First-principles data

Crystal & Symmetry & Functional & Result \\
\hline
Cr$_7$V$_3$ & No. 12 & r2SCAN & atomic volume 13 Å³ per atom \\
GaGeTi$_2$ & No. 11 & r2SCAN & nearest-neighbour Ga–Ge distance 2.54 angstrom; nearest-neighbour Ti–Ga distance 2.59 angstrom; nearest-neighbour Ti–Ge distance 2.61 angstrom \\